DFT results

| Compound | Symmetry | experiment | Theory | Remark | Result |
|---|---|---|---|---|---|
| intermetallic MgGa2Bi | P4/mmm, No. 123 | - | DFT (r2SCAN) | - | g(EF) 0.32 per eV per atom |
| MgIr2Si2 (magnesium iridium silicide) | P4/nmm, No. 129 | - | DFT (r2SCAN) | - | 400–700 nm absorption cross section per volume of a sphere in water in the small-particle limit 15 μm²/μm³; 700–1350 nm absorption cross section per volume of a sphere in water in the small-particle limit 5.4 μm²/μm³ |
| CsK2Ho(PO4)2 | P-3m1, No. 164 | - | DFT (r2SCAN) | - | elastic constant C11 146 GPa; elastic constant C12 41.3 GPa; elastic constant C13 45.3 GPa; elastic constant C33 59.6 GPa; elastic constant C44 34.4 GPa; elastic constant C14 -12.1 GPa |
| Cs2Cu(SeO4)2 | P-1, No. 2 | - | r2SCAN shifted to the HSE06 gap | - | zero-frequency electronic refractive index 1.58; electronic part of the relative permittivity (εel) 2.50; n(589 nm) 1.60; zero-frequency electronic birefringence Δn(0) 0.067; birefringence Δn at 589 nm 0.078; Abbe coefficient 46 |
| SnCl4·5H2O | C2/c, No. 15 | density 2.2 g/cm³ (monoclinic) | r2SCAN+rVV10 | - | E_above_hull 0.0 meV/atom; cohesion energy 3.46 eV/atom; ρ 2.38 g/cm^3; heat of formation with spin-orbit effects included -1.145 eV/atom |
| MnSbS2 | R-3m, No. 166 | - | DFT (r2SCAN) | - | g(EF) 0.47 per eV per atom |
| NaLiBe2F6 (sodium lithium beryllium fluoride) | C2/c, No. 15 | - | hybrid DFT (HSE06) | - | calculated bandgap energy 9.98 eV |
| Eu4As2O | I4/mmm, No. 139 | - | r2SCAN+rVV10 | - | average QTAIM charge of Eu 1.32 e; average QTAIM charge of As -1.91 e; average QTAIM charge of O -1.44 e |
| intermetallic Nb2VIr | P4_2/mmc, No. 131 | - | DFT (r2SCAN) | - | intensity reflection coefficient at 450 nm 63 %; intensity reflection coefficient at 550 nm 66 %; intensity reflection coefficient at 633 nm 65 %; intensity reflection coefficient at 650 nm 66 % |
| intermetallic Co5Ga6 | Immm, No. 71 | - | DFT (r2SCAN) | - | ρλ along the worst axis 21.6 ×10⁻¹⁶ Ω m² |
| Rb4KReO6 (rubidium potassium rhenium oxide) | C2/m, No. 12 | - | DFT (r2SCAN) | - | n-type DOS effective mass 1.6 m_0; effective conduction band density of states (300 K) 5.2e+19 per cm³; ΔE to next CB 0.17 eV; effective mass (holes) 9.3 m_0; density-of-states mass md* for holes 17 m_0; valence-band effective DOS at 300 K 1.7e+21 per cm³ |
| SrMgCl4 (strontium magnesium chloride) | I4_1/a, No. 88 | - | r2SCAN+rVV10 | - | E_above_hull 32 meV/atom; cohesion energy 4.05 eV/atom; ρ 2.74 g/cm^3 |
| LaRh3 | P63/mmc | - | DFT (r2SCAN) | - | intensity reflection coefficient at 450 nm 57 %; intensity reflection coefficient at 550 nm 63 %; intensity reflection coefficient at 633 nm 67 %; intensity reflection coefficient at 650 nm 67 % |
| C17H12ClN3O5 | P-1, No. 2 | - | r2SCAN+rVV10 | - | hole effective mass at 23° from the a* axis 3.3 m_0; m*h (4° off [1−1−1]) 27 m_0 |
| KCuSbBr6 | C2, No. 5 | - | r2SCAN+rVV10 | - | spacing between the uppermost valence band and the next one of like spin 0.05 eV |
| Ag2SiSe3 | Cmc21 | - | r2SCAN+rVV10 | - | shear modulus μ 12.2 GPa; Young's modulus of elasticity 33.7 GPa; Poisson's coefficient ν 0.38; ρ 5.50 g/cm^3; bulk modulus under hydrostatic loading 42.9 GPa; universal anisotropic index 0.68 |
| Rb2CaCl3F | Immm | - | r2SCAN+rVV10 shifted to the HSE06 gap | - | zero-frequency electronic refractive index 1.57; electronic part of the relative permittivity (εel) 2.47; n(589 nm) 1.59; zero-frequency electronic birefringence Δn(0) 0.025; birefringence Δn at 589 nm 0.027; Abbe coefficient 53 |
| EuCoOS | P6_3mc, No. 186 | - | DFT (r2SCAN) | - | electron occupation of the 5d subshell per europium atom 1.2; DOS-weighted average of E − EF over occupied Eu 5d states -4.45 eV; electron occupation of the 4f subshell per europium atom 6.7; DOS-weighted average of E − EF over occupied Eu 4f states -0.38 eV; electron occupation of the 3d subshell per cobalt atom 7.5; DOS-weighted average of E − EF over occupied Co 3d states -2.94 eV |
| intermetallic LaAgGa6 | P4/mmm, No. 123 | - | DFT (r2SCAN) | - | color coordinate L* 81; a* (CIELAB colour) 1; b* (CIELAB color) -4; chroma in the CIE L*a*b* colour space 4 |
| intermetallic CaCuIn | P-62m, No. 189 | - | DFT (r2SCAN) | - | electron occupation of the 3d subshell per copper atom 9.8; DOS-weighted average of E − EF over occupied Cu 3d states -3.04 eV; electron occupation of the 5s subshell per indium atom 1.4; DOS-weighted average of E − EF over occupied In 5s states -5.43 eV; electron occupation of the 5p subshell per indium atom 2.8; DOS-weighted average of E − EF over occupied In 5p states -2.28 eV |
| intermetallic Ba2Mg4ZnGa3 | P-4m2, No. 115 | - | DFT (r2SCAN) | - | main component Vzz of the EFG tensor at Ba 3.46 ×10²¹ V/m²; EFG asymmetry parameter η at the Ba site 0.21; size of the Ba NMR quadrupolar coupling CQ 19.8 MHz; highest Ba NQR frequency 9.96 MHz |
| Ba5GeBr5 | C2/m, No. 12 | - | r2SCAN+rVV10 | - | electron occupation of the 5p subshell per barium atom 5.9; DOS-weighted average of E − EF over occupied Ba 5p states -14.99 eV; electron occupation of the 4s subshell per germanium atom 1.7; DOS-weighted average of E − EF over occupied Ge 4s states -7.51 eV; electron occupation of the 4p subshell per germanium atom 4.5; DOS-weighted average of E − EF over occupied Ge 4p states -1.31 eV |
| intermetallic Y5MgIn4 | P4/mmm, No. 123 | - | DFT (r2SCAN) | - | intensity reflection coefficient at 450 nm 58 %; intensity reflection coefficient at 550 nm 60 %; intensity reflection coefficient at 633 nm 60 %; intensity reflection coefficient at 650 nm 60 % |
| MnNiSb2 (manganese nickel antimonide) | P-3m1, No. 164 | - | DFT (r2SCAN) | - | Mn spin moment magnitude (with SOC) 3.85 μ_B |
| Li3SrCuN2 (lithium strontium copper nitride) | I4_1md, No. 109 | - | r2SCAN shifted to the HSE06 gap | - | ordinary index no at 589 nm (E ⊥ c) 2.85; index of refraction for c-polarized light (589 nm) 2.66 |
| intermetallic ZrCrFe | Amm2, No. 38 | - | DFT (r2SCAN) | - | ρλ along the worst axis 35.3 ×10⁻¹⁶ Ω m²; transport spin polarization -9 % |
| AgPO3 | P2_1/c, No. 14 | - | r2SCAN shifted to the HSE06 gap | - | direct-transition absorption onset at α = 1 × 10⁴ cm⁻¹ 4.66 eV; calculated absorption threshold measured from the band-gap energy 0.84 eV; direct-transition absorption onset at α = 10 × 10⁴ cm⁻¹ 6.31 eV; direct contribution to the absorption coefficient at 589 nm 0.00 per μm; ideal solar cell efficiency η (thickness L = 0.5 μm, direct absorption) 0.0 % |
| intermetallic LaMg3Pd | P2_1/m, No. 11 | - | DFT (r2SCAN) | - | color coordinate L* 84; a* (CIELAB colour) 0.00; b* (CIELAB color) 5; chroma in the CIE L*a*b* colour space 5 |
| intermetallic LaAgZn2 | Fm-3m, No. 225 | - | DFT (r2SCAN) | - | electron occupation of the 5d subshell per lanthanum atom 3.4; DOS-weighted average of E − EF over occupied La 5d states -1.89 eV; electron occupation of the 4f subshell per lanthanum atom 0.2; DOS-weighted average of E − EF over occupied La 4f states -1.56 eV; electron occupation of the 4d subshell per silver atom 9.8; DOS-weighted average of E − EF over occupied Ag 4d states -4.62 eV |
| intermetallic PdIn2Ga3 | P6_3/mmc, No. 194 | - | DFT (r2SCAN) | metallic, and in good metals electrons carry most of the heat | bulk modulus divided by modulus of rigidity 3.79; longitudinal wave speed cL 3.48 km s⁻¹; vt 1.54 km s⁻¹; average speed of sound 1.74 km s⁻¹; characteristic Debye temperature Θ 194 K; κL,min 0.51 W m-1 K-1 |
| Y2PtCu3Ge4 (yttrium platinum copper germanide) | P-4m2, No. 115 | - | DFT (r2SCAN) | - | shear modulus μ 35.2 GPa; Young's modulus of elasticity 95.9 GPa; Poisson's coefficient ν 0.36; ρ 8.26 g/cm^3; bulk modulus under hydrostatic loading 115 GPa; universal anisotropic index 0.11 |
| Re2OBr8 | P-1 | - | r2SCAN+rVV10 | - | Re spin moment magnitude (with SOC) 0.56 μ_B |